Computed values

Q: What does PBEsol (partly with r2SCAN force constants) + T-matrix and Boltzmann transport give for vanadium substituting for gallium in β-gallium sesquioxide in No. 12 (octahedral Ga site, +2 charge state, free-carrier scattering neglected, defect concentration 1×10²⁰ cm⁻³, directionally averaged) (remark: the same calculation in r2SCAN missed its lab check on dopants that give free carriers; the defect's scattering is probably a little low; the change in the bonds probably reaches beyond the atoms calculated)?
A: The lattice thermal conductivity at 200 K is 20.3 W/(m K), the lattice thermal conductivity at 400 K is 10.3 W/(m K) and the lattice thermal conductivity at 600 K is 7.04 W/(m K).